First-principles data

Compound & Theory & Remark & Migration barrier of the Zn interstitial or interstitialcy (along [1-210]) [eV] & Migration barrier of the Zn interstitial or interstitialcy (along [10-1-1]) [eV] \\
\hline
Zn diffusion along the symmetric tilt grain boundary of hcp Ru with boundary plane (10$\bar{1}$2) and tilt axis [1$\bar{2}$10] & DFT-PBEsol & the same calculation in r2SCAN missed its lab check; may depend on the cell's width & 0.70 & 1.70 \\